Formula & Space group & System & Theory & Remark & Effective mass of electrons [mₑ] \\
\hline
ordered Sn₀.₁₂₅Si₀.₈₇₅C & No. 160 & (0001) biaxial strain, ε = +2% & r2SCAN & doubtful: two programs disagree under PBEsol & 0.54 \\